## As₄C₅ in No. 161
PET-MAD-S 1.6+D3(BJ) (machine-learned potential) results
remark: doubtful: the cell is unstable against strain in DFT
bulk modulus K: 7 GPa

## Pb2CdZnO2S2 in P3m1
rVV10 results
bulk modulus K: 64 GPa

## InGa2AlSb4 in I-4
HSE06 results
bulk modulus K: 52 GPa

## COSe in No. 160, at the lattice parameters of COS
rev-vdW-DF2 results
bulk modulus K: 13 GPa

## CSi₅ in No. 155
PBEsol results
bulk modulus K: 111 GPa

## Cd4HgSe2Te3 in R3m
Stillinger-Weber (force field) results
bulk modulus K: 46 GPa

## ZrAu5Ag2 in I4/mmm
EAM (force field) results
bulk modulus K: 124 GPa

## HfPo in No. 194
PBEsol results
bulk modulus K: 89 GPa